Al5As2P3 (R3m), under biaxial strain of -1.5% in the (0001) plane by DFT (PBEsol) -> lowest optical phonon frequency at Γ (imaginary shown as negative) 56.55 cm⁻¹, relative permittivity ε_r (electronic contribution, averaged over directions) 8.717, mean long-wavelength refractive index 2.953, refractive index difference n_e − n_o 0.025